DFT results

## orthorhombic Sb$_{2}$Se$_{3}$, point defect N$_{\mathrm{i}}$, in the growth that favours it most, with chemical potentials relative to the elements of -1.03 eV for N
r2SCAN+rVV10 with HSE06 band edges results
remark: a lower state may be missing; not checked against measurements
ΔE$_{f}$(q = +3) with the Fermi energy at the VBM: 2.20 eV
ΔE$_{f}$(q = +2) with the Fermi energy at the VBM: 2.67 eV
ΔE$_{f}$(q = +1) with the Fermi energy at the VBM: 3.08 eV
ΔE$_{f}$(q = 0) with the Fermi energy at the VBM: 3.50 eV
ΔE$_{f}$(q = -1) with the Fermi energy at the VBM: 3.67 eV
ΔE$_{f}$(q = -2) with the Fermi energy at the VBM: 5.29 eV

## ordered Hf$_{0.5}$Zr$_{0.5}$O$_{2}$ (P2$_{1}$), point defect Pd$_{\mathrm{i}}$, an ordered alloy, with the pure elements as reservoirs
HSE06 results
remark: a lower state may be missing; the guest may have taken a host atom's site; a hybrid suits this metal reservoir poorly; not checked against measurements
ΔE$_{f}$(q = -2) with the Fermi energy at the VBM: 14.10 eV

## tetragonal BaTiO$_{3}$, vanadium substitutional on Ti, in the growth that favours it most, with chemical potentials relative to the elements of -0.26 eV for V and -2.13 eV for Ti
r2SCAN with HSE06 band edges results
remark: the perfect host is probably unstable at 0 K; not checked against measurements
ΔE$_{f}$(q = +1) with the Fermi energy at the VBM: -1.97 eV
ΔE$_{f}$(q = 0) with the Fermi energy at the VBM: 0.33 eV
ΔE$_{f}$(q = -1) with the Fermi energy at the VBM: 2.90 eV
ΔE$_{f}$(q = -2) with the Fermi energy at the VBM: 5.74 eV
energy of defect formation with the Fermi level at the gap centre: -0.31 eV

## rhombohedral YOF (R$\bar{3}$m), point defect Ni$_{\mathrm{i}}$, in the growth that favours it most, with chemical potentials relative to the elements of 0 eV for Ni
r2SCAN with HSE06 band edges results
remark: a lower state may be missing; an unsure finite-size correction; not checked against measurements
ΔE$_{f}$(q = +4) with the Fermi energy at the VBM: -3.94 eV
ΔE$_{f}$(q = +3) with the Fermi energy at the VBM: -3.53 eV

## ZnSe, point defect Nb$_{\mathrm{Zn}}$, in the growth that favours it most, with chemical potentials relative to the elements of -0.35 eV for Nb and -0.17 eV for Zn
r2SCAN with HSE06 band edges results
remark: an unsure finite-size correction; not checked against measurements
ΔE$_{f}$(q = +3) with the Fermi energy at the VBM: -0.17 eV

## GaSb, point defect Gd$_{\mathrm{Ga}}$, in the growth that favours it most, with chemical potentials relative to the elements of -2.83 eV for Gd and -0.42 eV for Ga
r2SCAN+rVV10 with HSE06 band edges results
remark: an unsure finite-size correction; the guest's 4f shell is frozen; not checked against measurements
ΔE$_{f}$(q = 0) with the Fermi energy at the VBM: 2.35 eV
ΔE$_{f}$(q = -1) with the Fermi energy at the VBM: 3.47 eV
ΔE$_{f}$(q = -2) with the Fermi energy at the VBM: 4.85 eV
energy of defect formation with the Fermi level at the gap centre: 2.35 eV

## ordered Ga$_{0.75}$Al$_{0.25}$P (P$\bar{4}$3m), point defect Zr$_{\mathrm{Al}}$, an ordered alloy, in the growth that favours it most, with chemical potentials relative to the elements of -2.99 eV for Zr and -1.35 eV for Al
r2SCAN with HSE06 band edges results
remark: the defect may not keep this charge in a larger cell; not checked against measurements
ΔE$_{f}$(q = -2) with the Fermi energy at the VBM: 7.79 eV

## ordered Ga$_{0.5}$Al$_{0.5}$Sb (P$\bar{4}$m2), point defect Co$_{\mathrm{Ga}}$, an ordered alloy, in the growth that favours it most, with chemical potentials relative to the elements of -0.6 eV for Co and -0.41 eV for Ga
r2SCAN+rVV10 with HSE06 band edges results
remark: not checked against measurements
ΔE$_{f}$(q = 0) with the Fermi energy at the VBM: 2.11 eV
ΔE$_{f}$(q = -1) with the Fermi energy at the VBM: 2.20 eV
ΔE$_{f}$(q = -2) with the Fermi energy at the VBM: 3.49 eV
energy of defect formation with the Fermi level at the gap centre: 1.66 eV

## InAlP2 (P-4m2), Zr on Al's site, in the growth that favours it most, with chemical potentials relative to the elements of -2.99 eV for Zr and -1.35 eV for Al
r2SCAN with HSE06 band edges results
remark: not checked against measurements
ΔE$_{f}$(q = +1) with the Fermi energy at the VBM: 0.94 eV
ΔE$_{f}$(q = -1) with the Fermi energy at the VBM: 4.58 eV
energy of defect formation with the Fermi level at the gap centre: 2.07 eV

## zircon-type ZrSiO$_{4}$, point defect Hf$_{\mathrm{Si}}$, in the growth that favours it most, with chemical potentials relative to the elements of -2.12 eV for Hf and -0.02 eV for Si
r2SCAN with HSE06 band edges results
remark: not converged with the cell's size; not checked against measurements
ΔE$_{f}$(q = +3) with the Fermi energy at the VBM: 0.67 eV
ΔE$_{f}$(q = 0) with the Fermi energy at the VBM: 2.88 eV
energy of defect formation with the Fermi level at the gap centre: 2.88 eV

## Al$_{7}$BN$_{8}$ (Cm), point defect Li$_{\mathrm{i}}$, an ordered alloy, in the growth that favours it most, with chemical potentials relative to the elements of -0.19 eV for Li
r2SCAN with HSE06 band edges results
remark: a lower state may be missing; the host itself is unstable; the chemical potentials are unsure; not checked against measurements
ΔE$_{f}$(q = +1) with the Fermi energy at the VBM: -1.76 eV
ΔE$_{f}$(q = 0) with the Fermi energy at the VBM: 2.11 eV
energy of defect formation with the Fermi level at the gap centre: 0.78 eV

## α-GeSe (Pnma), Be on Ge's site, in the growth that favours it most, with chemical potentials relative to the elements of -1.44 eV for Be and 0 eV for Ge
r2SCAN+rVV10 with HSE06 band edges results
remark: not checked against measurements
ΔE$_{f}$(q = 0) with the Fermi energy at the VBM: 0.86 eV
ΔE$_{f}$(q = -1) with the Fermi energy at the VBM: 2.68 eV
ΔE$_{f}$(q = -2) with the Fermi energy at the VBM: 3.65 eV
energy of defect formation with the Fermi level at the gap centre: 0.86 eV